First-principles data

| compound | symmetry | case | measured | functional | remark | result |
|---|---|---|---|---|---|---|
| aluminum antimonide | - | - | shear modulus 33 GPa (polycrystal, 298 K), Young's modulus 83 GPa (polycrystal, 298 K), C11 87.69 GPa (zinc blende, 300 K), C12 43.41 GPa (single crystal, 298 K), C44 41.55 GPa (sphalerite, 300 K, ultrasonic wave propagation), Poisson's ratio 0.26 (polycrystal, 298 K) | PBEsol | - | shear modulus (Hill average) 28.78 GPa; Young's modulus (Hill average) 73.30 GPa; elastic constant C11 80.52 GPa; elastic constant C12 40.59 GPa; elastic constant C44 36.78 GPa; Poisson's ratio (Hill average) 0.273 |
| (112̄0) ordered Mg₀.₅Zn₀.₅S₀.₅Se₀.₅ surface | P3m1, trigonal | 8.1 Å thick film | - | HSEsol | - | electron affinity 3.3 eV |
| ordered Ge₁.₅Si₁.₅N₄ | Pm, monoclinic | Al_Ge center (site 3 of 3), site fraction 1/6 | - | r²SCAN | doubtful: the moment doesn't fit the electron count, so bands are partly filled on this k-mesh | net spin moment of the cell 0.757 μB; largest spin moment on one atom 0.204 μB |
| (001) InGaAlN₃ surface | P2₁, monoclinic | 14.6 Å thick film | - | SCAN | doubtful: it includes the strain energy of another functional's geometry | surface energy 2.2 J/m² |